First-principles data

Calculations on hole carriers in AgCs2SbCl6 double perovskite with r²SCAN + spin-orbit coupling yield a Seebeck coefficient at 900 K and a carrier concentration of 1e+18 cm⁻³ of 659 μV K⁻¹, a Seebeck coefficient at 900 K and a carrier concentration of 1e+19 cm⁻³ of 461 μV K⁻¹, a Seebeck coefficient at 900 K and a carrier concentration of 1e+20 cm⁻³ of 265 μV K⁻¹ and a Seebeck coefficient at 900 K and a carrier concentration of 1e+21 cm⁻³ of 80 μV K⁻¹.
With r²SCAN + spin-orbit coupling, we obtain for hole carriers in zinc titanium fluoride ZnTiF6 (space group No. 148) a Seebeck coefficient at room temperature and a carrier concentration of 1e+18 cm⁻³ of 783 μV K⁻¹, a Seebeck coefficient at room temperature and a carrier concentration of 1e+19 cm⁻³ of 585 μV K⁻¹, a Seebeck coefficient at room temperature and a carrier concentration of 1e+20 cm⁻³ of 387 μV K⁻¹ and a Seebeck coefficient at room temperature and a carrier concentration of 1e+21 cm⁻³ of 198 μV K⁻¹.
With r²SCAN+rVV10 and r²SCAN, we obtain for ordered Mg0.5Zn0.5Se (space group No. 31) (remark: signs depend on the cell's orientation) a piezoelectric charge coefficient d15 of 5.7 pC/N, a piezoelectric charge coefficient d24 of 6.3 pC/N, a piezoelectric charge coefficient d31 of 2.0 pC/N, a piezoelectric charge coefficient d32 of 3.1 pC/N and a piezoelectric charge coefficient d33 of -5.1 pC/N.
With r²SCAN+U, we obtain for NiPtO4 (space group Cmmm) (at 300 K) a lattice contribution to the thermal conductivity of 37 W/m-K, an isotopically pure lattice thermal conductivity of 37 W/m-K, a κ_ph with boundary scattering for 100 nm grains of 21 W/m-K, a thermal diffusivity α (lattice only) of 13 mm²/s, a volumetric heat capacity at constant volume of 2.91 MJ/(m³ K) and a heat-capacity-weighted relative anharmonic linewidth (% of phonon frequency) of 0.71.
Calculations on the calcium lanthanum sulfide CaLa2S4 (space group No. 122) (300 K) with r2SCAN yield a lattice contribution to the thermal conductivity of 1.7 W/m-K, an isotopically pure lattice thermal conductivity of 1.7 W/m-K, a κ_ph with boundary scattering for 100 nm grains of 1.3 W/m-K, a thermal diffusivity α (lattice only) of 1.0 mm²/s, a volumetric heat capacity at constant volume of 1.65 MJ/(m³ K) and a heat-capacity-weighted relative anharmonic linewidth (% of phonon frequency) of 2.5. As measured, CaLa2S4 (cubic Th3P4 type, I-43d) has a thermal conductivity of 1.68 W/(m K) (ceramic).
Calculations on anticotunnite Mg2Si with r2SCAN yield a Mg RMS displacement per axis at 298 K of 0.115 Å and a Si RMS displacement per axis at 298 K of 0.100 Å.
With r²SCAN + spin-orbit coupling, we obtain for n-type carriers in Cu2AgSbSe4 (space group No. 121) (remark: The undoped crystal's own electrons and holes change the coefficient by 10 μV/K or more up to 10²⁰ per cm³ at 300 K, up to 10²⁰ at 600 K and up to 10²¹ at 900 K, and the second set's often at heavier doping and lower temperature too. Those values, of which some even have their sign reversed, hang on the overlap, and on giving electrons and holes the same relaxation time. r2SCAN can close a real gap) a Seebeck coefficient at 600 K and a carrier concentration of 1e+18 cm⁻³ of 9 μV K⁻¹, a Seebeck coefficient at 600 K and a carrier concentration of 1e+19 cm⁻³ of 1 μV K⁻¹, a Seebeck coefficient at 600 K and a carrier concentration of 1e+20 cm⁻³ of -57 μV K⁻¹ and a Seebeck coefficient at 600 K and a carrier concentration of 1e+21 cm⁻³ of -66 μV K⁻¹.
Calculations on the lithium chromium chloride Li5CrCl8 (space group No. 65) with r²SCAN+U yield a theoretical energy band gap of 3.00 eV.
With r2SCAN, we obtain for ordered TiGe0.5Si1.5 (space group No. 20) (remark: without LO-TO splitting) a maximum zone-center phonon frequency (no LO-TO splitting) of 418 cm⁻¹.
Calculations on Rb2CuV2O4(PO4)2 (space group P21/c) with r2SCAN yield an average on-site force constant of Rb of 31 N/m, an average on-site force constant of Cu of 228 N/m, an average on-site force constant of V of 720 N/m, an average on-site force constant of P of 975 N/m and an average on-site force constant of O of 324 N/m.
Calculations on AgPtPS2 (space group Cmc21) with r2SCAN yield a nonpolar reference energy per atom above the polar state of 289 meV per atom.
Calculations on the magnesium tin oxide MgSnO3 (space group No. 161) with r2SCAN yield a spontaneous polarisation of 74.3 μC cm⁻², an upper-bound estimate of the polarization reversal barrier E_b of 105 meV per atom, an upper bound on the polar well depth of 105 meV per atom, an intrinsic coercive field E_c (upper bound) of 31.6 MV/cm and a nonpolar reference energy per atom above the polar state of 105 meV per atom.
Calculations on Cd3PCl3 (space group No. 164) with r²SCAN+rVV10 (remark: without LO-TO splitting) yield a maximum zone-center phonon frequency (no LO-TO splitting) of 389 cm⁻¹.
With r2SCAN, we obtain for Ce2N2Se (space group P-3m1) a Ce phonon band center of 149 cm⁻¹, a N phonon band center of 393 cm⁻¹ and a Se phonon band center of 133 cm⁻¹.
With r2SCAN, we obtain for Mg3WN4 (space group Pmn21) (at 300 K) a 100 × F_cubic/F_harmonic at classical thermal displacements of 15, a four-phonon scattering as a percentage of all scattering of heat-carrying phonons of 2 and a percentage of κ_lat carried by phonon coherences of 1.
Calculations on Sr3TaP3O (space group Pnma) (at 600 K) with r²SCAN+rVV10 yield an a-axis lattice thermal conductivity of a single 100 nm grain of 1.6 W/m-K, a b-axis lattice thermal conductivity of a single 100 nm grain of 1.8 W/m-K and a lattice contribution to the thermal conductivity along c within one grain of size 100 nm of 1.0 W/m-K.